Q: What does r2SCAN meta-GGA give for HfTa2O7 (Pa-3)?
A: The lowest optical phonon frequency at Γ (imaginary shown as negative) is 40.19 cm^-1, the mean high-frequency relative permittivity is 3.083, the zero-frequency electronic refractive index (directional average) is 1.756 and the refractive index difference n_e − n_o is 0.000.

Q: What does DFT (PBEsol) give for Li5TlO4 (P2/m)?
A: The lowest optical phonon frequency at Γ (imaginary shown as negative) is 96.78 cm^-1, the mean high-frequency relative permittivity is 4.082 and the zero-frequency electronic refractive index (directional average) is 2.020.

Task: estimate the PET-OMat-S (machine-learned potential) result for VSb4 (C2/c).
Answer: lowest optical phonon frequency at Γ (imaginary shown as negative) 52.73 cm^-1

Q: What does r2SCAN meta-GGA give for Cu2MnSnOSe3 (Cm)?
A: The lowest optical phonon frequency at Γ (imaginary shown as negative) is 51.74 cm^-1.

Q: What does r2SCAN meta-GGA give for Zn3SSeTe (Cm)?
A: The lowest optical phonon frequency at Γ (imaginary shown as negative) is 63.27 cm^-1, the mean high-frequency relative permittivity is 6.634 and the zero-frequency electronic refractive index (directional average) is 2.576.

Q: What does r²SCAN+D3(BJ) give for ordered In0.75Ga0.25Se (R3m) (+0.8% uniaxial strain along [11-20])?
A: The lowest optical phonon frequency at Γ (imaginary shown as negative) is 17.11 cm^-1.

Q: What does rVV10 give for NiSiS3 (C2/m) (on the lattice of PdSiS3)?
A: The lowest optical phonon frequency at Γ (imaginary shown as negative) is 50.31 cm^-1.

Q: What does SevenNet-l3i5 (machine-learned potential) give for ordered Cd0.2Hg0.8Se0.2Te0.8 (R3m) (+1.5% biaxial strain in the (11-20) plane)?
A: The lowest optical phonon frequency at Γ (imaginary shown as negative) is 16.71 cm^-1.

Q: What does HSEsol give for TiCuGeSi (P4/nmm)?
A: The lowest optical phonon frequency at Γ (imaginary shown as negative) is 104.9 cm^-1.

Q: What does DFT-LDA give for Sn3O4 (P2_1/c) (+2% uniaxial strain along [001])?
A: The lowest optical phonon frequency at Γ (imaginary shown as negative) is 80.21 cm^-1.

Task: estimate the DFT (PBEsol) result for CsRbLiRhBr6 (P3m1).
Answer: lowest optical phonon frequency at Γ (imaginary shown as negative) 35.22 cm^-1, mean high-frequency relative permittivity 3.818 and zero-frequency electronic refractive index (directional average) 1.954

Q: What does r2SCAN meta-GGA give for Cd2MnO3 (P6_3mc) (remark: not the ground state)?
A: The lowest optical phonon frequency at Γ (imaginary shown as negative) is 28.71 cm^-1.